Q: What does RPBE on rescaled rev-vdW-DF2 geometries give for boron interstitial in the subsurface region of Rh(111) (1.8 B atoms/nm², most stable site up to 2.15 Å deep) (remark: the same calculation in rev-vdW-DF2 missed its lab check on pure metals)?
A: The ΔE_abs for BH3(g) → B(abs) + 3/2 H2(g) (negative if exothermic) is -1.43 eV and the relative energy vs. surface B is -0.38 eV.